Q: What does r2SCAN give for yttrium scandium silicide (Y2Sc3Si4) (No. 14) (remark: metallic, and in good metals electrons carry most of the heat)?
A: The ratio of bulk to shear moduli (K/G) is 1.51, the longitudinal speed of sound is 6.77 km s⁻¹, the transverse speed of sound is 4.01 km s⁻¹, the mean sound speed is 4.45 km s⁻¹, the Debye temperature θD is 484 K and the minimum lattice thermal conductivity is 1.1 W m⁻¹ K⁻¹.

Task: estimate the r2SCAN+U+rVV10 result for VCl3·6H2O (No. 14).
Answer: ratio of bulk to shear moduli (K/G) 2.46, longitudinal speed of sound 4.16 km s⁻¹, transverse speed of sound 2.13 km s⁻¹, mean sound speed 2.39 km s⁻¹, Debye temperature θD 325 K and minimum lattice thermal conductivity 0.98 W m⁻¹ K⁻¹

Task: estimate the r2SCAN result for BaCuGa6 intermetallic (No. 123) (remark: metallic, and in good metals electrons carry most of the heat).
Answer: ratio of bulk to shear moduli (K/G) 1.63, longitudinal speed of sound 4.26 km s⁻¹, transverse speed of sound 2.47 km s⁻¹, mean sound speed 2.74 km s⁻¹, Debye temperature θD 302 K and minimum lattice thermal conductivity 0.70 W m⁻¹ K⁻¹

Q: What does r2SCAN give for Ba3Ru(CN)3 (No. 176) (remark: metallic, and in good metals electrons carry most of the heat)?
A: The ratio of bulk to shear moduli (K/G) is 2.88, the longitudinal speed of sound is 3.95 km s⁻¹, the transverse speed of sound is 1.93 km s⁻¹, the mean sound speed is 2.16 km s⁻¹, the Debye temperature θD is 231 K and the minimum lattice thermal conductivity is 0.56 W m⁻¹ K⁻¹.

Task: estimate the r2SCAN result for Cu4AgZn8 intermetallic (No. 139) (remark: metallic, and in good metals electrons carry most of the heat).
Answer: ratio of bulk to shear moduli (K/G) 2.10, longitudinal speed of sound 4.66 km s⁻¹, transverse speed of sound 2.52 km s⁻¹, mean sound speed 2.81 km s⁻¹, Debye temperature θD 350 K and minimum lattice thermal conductivity 0.94 W m⁻¹ K⁻¹

Q: What does r2SCAN give for CrRh (Pmma) (remark: metallic, and in good metals electrons carry most of the heat)?
A: The ratio of bulk to shear moduli (K/G) is 1.91, the longitudinal speed of sound is 5.61 km s⁻¹, the transverse speed of sound is 3.11 km s⁻¹, the mean sound speed is 3.47 km s⁻¹, the Debye temperature θD is 433 K and the minimum lattice thermal conductivity is 1.2 W m⁻¹ K⁻¹.

Task: estimate the r2SCAN result for lanthanum yttrium aluminum carbide (LaY2AlC) (No. 123) (remark: metallic, and in good metals electrons carry most of the heat).
Answer: ratio of bulk to shear moduli (K/G) 1.31, longitudinal speed of sound 5.51 km s⁻¹, transverse speed of sound 3.39 km s⁻¹, mean sound speed 3.74 km s⁻¹, Debye temperature θD 380 K and minimum lattice thermal conductivity 0.80 W m⁻¹ K⁻¹

Task: estimate the r2SCAN result for Zr3Ru3Ge2B (P-62m) (remark: metallic, and in good metals electrons carry most of the heat).
Answer: ratio of bulk to shear moduli (K/G) 1.76, longitudinal speed of sound 6.27 km s⁻¹, transverse speed of sound 3.56 km s⁻¹, mean sound speed 3.96 km s⁻¹, Debye temperature θD 474 K and minimum lattice thermal conductivity 1.2 W m⁻¹ K⁻¹